First-principles data

Crystal  Symmetry  Theory  Mean imaginary part of the interband dielectric function from 800 to 2500 nm
TiRh₄Zn₃  P4/mmm, #123  r2SCAN meta-GGA  28
CuNb₃Se₆  P6₃/mcm, #193  r2SCAN meta-GGA  3.4